DFT results

Q: What does r2SCAN+rVV10 give for the band of the Ga-H stretch of GaH bonded to three N (one mode per cell) at the reacting site before the step H* + H* → H2(g) (at two bonded surface atoms (Ga-H and N-H)) on otherwise clean GaN(10-10) (1.3 nm² cell)?
A: The average bond length for the stretching mode is 1.548 Å and the longitudinal Cartesian force constant between the bonded atoms is 13.1 eV/Å².

Task: estimate the optB88-vdW//r2SCAN+rVV10 result for the reaction HfI4 → HfI3* + I* at a full inhibitor layer of butanethiol (bound by BuSH → C4H9* + S* + ½ H2; 2.7 per nm²), less one molecule per cell, on bare tungsten(110) (1.48 nm² cell) (remark: not checked against measurements; the inhibitors move aside, over an unknown barrier).
Answer: reaction energy from the separated reactants to the adsorbed products -3.33 eV

Q: What does ωB97X-D3(BJ) give for gaseous HfCp(NMe2)3 (name: (cyclopentadienyl)tris(dimethylamido)hafnium)?
A: The N-Hf-N bond angle (min.) is 103 ° and the widest N–Hf–N angle is 104 °.

Task: estimate the a collision-limit estimate on ωB97M(2)//PBE0-D3(BJ) with Lindemann falloff result for the gas-phase reaction Al(CH3CH(CH2)CH3)2F → Al(CH3CH(CH2)CH3)2 + F (remark: not checked against measurements).
Answer: upper-limit log10 k (k in s⁻¹) at 300 °C with 100 Pa of N₂ as bath gas -43.3